DFT results

At the PBE level, SiGeN2O [Cc] shows an energy of mixing from Ge2N2O and Si2N2O in the Cmc21 structure of 2.185 meV/atom.